formula & system & functional & remark & isotropic ³¹P hyperfine coupling constant [MHz] & axial hyperfine parameter b of phosphorus-31 (with A∥ = a + 2b) [MHz] \\
\hline
InP (indium phosphide) & Si at the In position paired with antisite P on the In sublattice, charge +2, spin 1/2, about Cs symmetry, nucleus: P with 3 P at 2.24 to 2.25 Å, part of the defect, 2.8 Å from the atom with the most spin & PBEsol on HSE06 geometries & the isotropic part lacks core polarization; in a test radical the isotropic part was over 25% off the all-electron value & 1456 & 53.6 \\
GaP (gallium phosphide) & Te at the P position paired with O at the P position, charge +1, spin 1/2, about C1 symmetry, nucleus: P with 4 Ga at 2.32 to 2.37 Å, 2.37 Å from the atom with the most spin & DD-PBE0 on HSE06 geometries & this charge is never the stable one; the isotropic part lacks core polarization & 68.3 & 14.6 \\